Computed values

r²SCAN+rVV10 run on α-cristobalite SiO₂(101) slab bearing 4.9 single silanols (≡Si-OH) per square nanometer of surface, band of the O-H stretch of OH bonded to Si (2 modes per cell) at the reacting site after the step Hf-O-H* + HfCl4 → Hf-O-HfCl3* + HCl (earlier: HfCl4 binds at O-H and loses Cl as HCl, then H2O replaces the grafted group's Cl with OH, releasing HCl (three times)), cell area 1.6 nm² (remark: the product may have lower forms) finished: mean length of the stretching bonds = 0.963 Å, Cartesian force constant between the bond's two atoms (along the bond) = 49.5 eV/Å²
LAK on r²SCAN geometries run on a-In₂O₃, O atom (bonded to 4 In; 3.48 Å from the defect) (the lower in coupling of 2 such) at an O vacancy (charge +2; the missing O was bonded to 3 In; nearest metals In at 2.2 Å, In at 2.3 Å, In at 2.4 Å, In at 3.1 Å and In at 3.2 Å) (remark: such values missed their lab check; a learned potential made the glass) finished: quadrupole coupling C_Q of ¹⁷O = -2.36 MHz
DFT-HSE06 run on ZnO (zinc oxide), zinc vacancy defect next to indium on the zinc site, overall spin moment 2 μB when the defect charge is +1, 1 μB when it is 0 (remark: the carrier changes its orbital on the way; such barriers missed their lab check, and real ones can be far lower) finished: Marcus capture barrier (electron capture at charge +1) = 0.71 eV, classical capture barrier from the configuration-coordinate curves (hole capture at charge 0) = 0.02 eV, Marcus capture barrier (hole capture at charge 0) = 0.02 eV
DD-PBE0 on HSE06 geometries run on GaN (gallium nitride), iridium interstitial, charge 0, spin 1/2, about Cs symmetry, nucleus: Ga with 4 N at 1.95 to 1.99 Å and 1 Ir at 2.58 Å, 2.58 Å from the atom with the most spin, mean of 2 alike (remark: the isotropic part lacks core polarization) finished: isotropic ⁶⁹Ga hyperfine coupling a = -11.8 MHz, axial ⁶⁹Ga hyperfine coupling b (A∥ = a + 2b) = 0.62 MHz
DFT-HSE06 run on c-boron nitride, silicon on the boron site, charge 0, spin 1/2, about C3v symmetry, nucleus: N with 4 B at 1.57 Å, 4.67 Å from the atom with the most spin (remark: this charge is never the stable one; the cell is far too small for this state) finished: principal ¹⁴N hyperfine value (smallest in size) = 13.9 MHz, principal ¹⁴N hyperfine value (middle in size) = 13.9 MHz, principal ¹⁴N hyperfine value (largest in size) = 14.0 MHz, core-polarization part of the isotropic ¹⁴N hyperfine coupling = 0.36 MHz
ωB97M-V/C-PCM//B3LYP-D4 run on aqueous reaction of water with the SiGe model cluster Si(OH)F₂-GeH₃ that breaks the Si–Ge bond, extra explicit H2O: 3, medium: pure water, mechanism: associative (remark: this method missed its lab check) finished: Gibbs energy of the reactant complex relative to the separated reactants (25 °C) = 17.1 kJ/mol, Gibbs energy of the first transition state relative to the separated reactants (Si-O forms and 2 H transfers, 25 °C) = 63.2 kJ/mol, Gibbs energy of the first intermediate relative to the separated reactants (adduct, 25 °C) = 38.1 kJ/mol, Gibbs energy of the second transition state relative to the separated reactants (Si-Ge breaks, 25 °C) = 77.8 kJ/mol, Gibbs energy of the second intermediate relative to the separated reactants (with the bond broken and a new group on the center, 25 °C) = 62.4 kJ/mol, Gibbs energy of the product complex relative to the separated reactants (25 °C) = -88.0 kJ/mol
LAK on r²SCAN geometries run on amorphous In-Zn oxide (In:Zn = 2:1), In atom (bonded to 6 O; 2.95 Å from the defect) at an O vacancy holding one H (charge +1; as H on metal; the missing O was bonded to 4 In; nearest metals In at 1.9 Å, In at 2.1 Å, In at 2.4 Å, In at 2.6 Å and In at 3.3 Å) (remark: such values missed their lab check, which had only other elements; a learned potential made the glass) finished: quadrupole coupling C_Q of ¹¹⁵In = 206 MHz
r²SCAN+rVV10 run on Ga₂O₃ (amorphous), reaction Ga-O + H2 → Ga-H + H-O of one molecule with one Ga-O bond, in the product state for one representative 1.84 Å Ga–O bond, attacked Ga initially coordinated by 5 O, leaving O by 3 Ga at 99° and 129° to that bond (remark: a learned potential made the glass; reducing the cations instead may be far more favourable; the attacked bond doesn't fully break) finished: Bader charge of the attacked Ga = 1.84 e, Bader charge of the leaving O = -1.29 e, Bader charge of the molecule's attacking H = -0.45 e, Bader charge of the transferred H = 0.62 e
r²SCAN+rVV10 run on single magnesium adatom on the fluorine-terminated (111) surface of silicon (one fluorine atom per top-layer atom) (remark: this method missed its lab check on metal adatoms; an idealized termination) finished: adsorption energy from the free atom (negative if bound) = -0.949 eV
PBEsol with a finer k-mesh on r²SCAN+rVV10 geometries run on short-circuited Pt/o-Hf₀.₅Zr₀.₅O₂/Pt heterostructure (polar Pca2_1 phase, all layers (111)-oriented), 6 cation planes thick, ordered alloy, fcc Pt strained to fit the film, abrupt single-domain model, polarization counted from cubic fluorite, with Nb in place of all the outermost cations and 1/2 O added for each outermost cation at its top interface, polarized toward the top interface (remark: the same calculation in HSE06 missed its lab check; an electrode reconstructed; rough, as the potential in the film isn't linear; the film became distorted at an interface) finished: electron barrier (interface that the polarization points away from) = 2.19 eV, electron barrier (interface that the polarization points toward) = 1.72 eV, hole barrier (interface that the polarization points away from) = 1.88 eV, hole barrier (interface that the polarization points toward) = 2.35 eV
DFT-HSE06 run on α-aluminum oxide [R-3c, no. 167], scandium on the aluminum site, charge -1, spin 1/2, about C1 symmetry, nucleus: O with 3 Al at 1.81 to 1.95 Å and 1 Sc at 2.19 Å, 2.19 Å from the atom with the most spin, the 2nd highest in isotropic coupling's size of 3 such finished: net p spin on the atom (in its PAW sphere) = 0.003 electrons
HISS run on Zn on Si's site near the interface of amorphous SiO2 on amorphous InGaZnO4 (model 2), 5.7 Å into the amorphous SiO2 from interface 2, at a site bonded to 4 O, Fermi level at the VBM of amorphous InGaZnO4, against hcp Zn and Si (remark: one site in one model; not converged with the cell's size; a hybrid's energy for a metal is a doubtful reference; not checked against measurements) finished: formation energy (charge 0) = 8.99 eV
LAK on r²SCAN geometries run on amorphous In-Ga oxide (In:Ga = 2:1), O atom (bonded to 4 In at 2.09 to 2.32 Å), defect-free, quenched sample 5 (remark: such values missed their lab check; a learned potential made the glass; the sign means little, as η is near 1) finished: quadrupole coupling C_Q of ¹⁷O = -1.42 MHz
DFT-PBEsol run on interstitial C at the coincidence interface of C54 TiSi2(001) with N-terminated wurtzite AlN(000-1), solute density one per 0.79 nm², 4:9 coincidence cell, 0.1° rotation, AlN strained by 2.5% and 1.9%, cell setting with a shortest and c longest (remark: not checked against measurements; an idealized interface, with no sites tried inside the AlN) finished: segregation energy from an interstitial site in bulk TiSi2 (negative if bound) (most stable site) = -2.16 eV
DFT-r2SCAN run on Ta at the Σ5 (001) twist grain boundary in fcc Ir, solute coverage of one atom per 0.74 nm² (remark: only its sign was checked against measurements) finished: Rice-Wang change in the work of separation per solute atom (negative if embrittling) (solute at its most stable site on either fracture surface) = -0.14 eV, change in the work of separation per area (solute at its most stable site on either fracture surface) = -0.03 J/m²
DD-RSH-CAM run on InAlP₂ [P-4m2, no. 115], hydrogen on the phosphorus site finished: distance from the H atom to its nearest neighbour, Al (charge -2) = 1.58 Å, displacement of the H atom from the lattice site (charge -2) = 1.08 Å
DFT (LDA) run on polar Pca2₁ phase of HfO₂ with 12.5 cat.% Ti, polar-phase (111) in-plane lattice, ε_∥ = 0%, this phase in its lowest-energy epitaxial orientation, single quasirandom Hf₂₈Ti₄O₆₄ supercell (remark: not checked against measurements) finished: energy relative to the polar Pca21 film = 0.0 meV per formula unit
DD-PBE0 on HSE06 geometries run on cubic Y2O3 [Ia-3], Al on Y's site next to a vacancy of O, charge +1, spin 1/2, on the Y site with 6 O at a mean 2.28 Å, about C1 symmetry, nucleus: O with 4 Y at 2.21 to 2.35 Å, 2.21 Å from the atom with the most spin (remark: the sign means little, as η is near 1) finished: quadrupole coupling eQVzz/h of ¹⁷O = 0.77 MHz
r²SCAN on r²SCAN+rVV10 geometries run on AlN(0001), with three F for every four top Al atoms, surface Al atom (bonded to 3 N, and to C of the adsorbate; 1.6 Å below the adsorbate-free surface's top heavy atom) beside reacted ZnEt2 (split into C2H5Zn (on F) and C2H5 (on Al)), coverage 1.00 per nm² (remark: the slab has an unscreened polarization field; other products may be lower) finished: Bader charge of Al (ground state) = 2.35 e, Bader charge of Al (with the core hole, counting its charge) = 2.50 e
r²SCAN with HSE06 band edges run on orthorhombic YF3 [Pnma], Br on F's site, on the 4c site with 3 Y + 8 F neighbours at a mean 2.63 Å (remark: an unsure finite-size correction; the carriers may be the host's own; a charge may not be stable; the host's gap may be too narrow) finished: transition level above valence band (+4/+2) = 1.41 eV, transition level below conduction band (+4/+2) = 8.84 eV
DFT-PBEsol run on non-centrosymmetric orthorhombic Pca21 ZrO₂ with Se on 3.12% of the anion positions, no applied stress, Zr₃₂O₆₂Se₂ model cell, single-domain crystal, axis convention: 1 the longest axis, 3 parallel to P on the fluorite-referenced branch (remark: not checked against measurements) finished: elastic constant C44 = 49 GPa, elastic constant C55 = 80 GPa, elastic constant C66 = 114 GPa
DFT-PBEsol run on interstitial N at the (011) twin boundary in MnP-type NiSi, 1.51 solute atoms per nm² (remark: not checked against measurements) finished: segregation energy from the same sort of site in bulk NiSi (negative if bound) (most stable site) = -0.42 eV
DFT-HSE06 run on anatase (titanium dioxide), vanadium on the titanium site, charge -1, spin 1, about C2v symmetry, nucleus: O with 3 Ti at 1.90 to 2.01 Å, 4.28 Å from the atom with the most spin, mean of 2 alike finished: isotropic ¹⁷O hyperfine coupling a = -0.56 MHz, axial ¹⁷O hyperfine coupling b (A∥ = a + 2b) = 0.12 MHz, quadrupole coupling eQVzz/h of ¹⁷O = -1.13 MHz, field-gradient asymmetry η = 0.75, net spin on the atom (in its Voronoi cell) = 0.001 electrons
r²SCAN+rVV10//rev-vdW-DF2 run on surface decomposition of Ru(C₆H₆)(1,3-cyclohexadiene)* to Ru(cyclo[CCHCHCHCHCH])(1,3-cyclohexadiene)* + H* on Ru(10-15) bearing 5.9 CO per nm², 1.69 nm² cell, chd: 1,3-cyclohexadiene (remark: the same calculation in rev-vdW-DF2 missed its lab check on clean surfaces' barriers) finished: energy of the transition state less that on the clean surface, both relative to the gas = 0.51 eV